First-principles data

hydroxylated m-HfO2(001) slab with 7.6 bridge-bonded OH per nm² of surface, surface Hf atom (bonded to 6 O, and to Cl of the adsorbate; 1.1 Å below the adsorbate-free surface's top heavy atom) beside intact adsorbed MoO2Cl2, coverage 0.95 per nm² | PBEsol ΔSCF on r²SCAN+rVV10 geometries (remark: its lab check passed, but had no case like this; less sure for a transition metal in a compound) | core-level Hf 4f7/2 binding-energy shift (relative to the substrate's own line) -0.06 eV